Task: estimate the r2SCAN result for TaMnB3 [Cmcm].
Answer: tantalum 5d occupation number per atom 4.0, normalized first moment of the occupied Ta 5d projected density of states about E_F -5.05 eV, manganese 3d occupation number per atom 5.8, normalized first moment of the occupied Mn 3d projected density of states about E_F -2.80 eV, boron 2p occupation number per atom 2.6 and normalized first moment of the occupied B 2p projected density of states about E_F -6.11 eV